DFT results

* orthorhombic Ir3Sb3ThZr2 in Imm2: r²SCAN+D4 density 11.16 g/cm³, energy above competing phases 37 meV/atom
* monoclinic C2La2Te in P21/c, (1 1 1) surface plane: r²SCAN+rVV10 surface energy 0.60 J/m²
* cubic Cs3AlF6 in Fm-3m: r²SCAN magnetic moment 0.00 μB per atom
* orthorhombic CdSmSn in Pnma: r²SCAN density 8.14 g/cm³, energy above competing phases 32 meV/atom, states at Fermi level 0.55 per eV per atom
* orthorhombic MgO3Si in C2221: r²SCAN magnetic moment 0.00 μB per atom
* rhombohedral AlGa3O6 in R3: r²SCAN binding energy of a hydrogen-like donor 29.39 meV, orbital radius of a hydrogen-like donor 18.6 Å, static permittivity that screens a point charge 13.1
* tetragonal GdGePt3 in P4mm, (0 0 1) surface plane: r²SCAN energy of CH4's fragments side by side in r2SCAN -0.88 eV, adsorption energy of whole CH4 in r2SCAN -0.16 eV
* orthorhombic HKSSi in Pnma, (1 0 1) surface plane: r²SCAN+rVV10 surface energy 0.32 J/m²
* rhombohedral Cl9Cs3Er2 in R-3c: HSE (remark: 4f levels left out) calculated band gap 6.33 eV
* triclinic CrHg2O5 in P-1: r²SCAN density 7.23 g/cm³, cohesive energy 3.44 eV/atom
* trigonal Ag2Cd3 in P-3m1: r²SCAN+rVV10 formation energy 0.01 eV per atom
* YAcSe2 in R-3m: r²SCAN magnetic moment 0.00 μB per atom
* YBiCl6 in R3: r²SCAN+rVV10 electron effective mass 5.80 electron masses
* H–Si–Si–F dimers: VASP (PBE, half hole) Si 2p shift of the right atom 1.08 eV
* LiMgPd in Cmmm, (010) surface: r²SCAN surface energy 0.73 J/m²
* copper containing trace antimony at 350 °C under an applied +0.4 GPa: PBEsol barriers and modes in the five-frequency model (remark: positive pressure is hydrostatic tension) log10 of the solute's D in cm²/s -15.75